I on C's site in 3C-SiC (space group F-43m) (charge +3, no free-carrier scattering) was studied in HSE06 (partly with r²SCAN force constants) + T-matrix and Boltzmann transport (remark: the same calculation in r2SCAN missed its lab check on dopants that give free carriers; the defect's scattering is probably a little low; may not be converged in the phonon mesh; rough, as it's largely extrapolated to long waves; from a small supercell, whose images affect the defect strongly), where its lattice thermal conductivity at 300 K (1e21 defects/cm³) equals 53.2 W/(m K).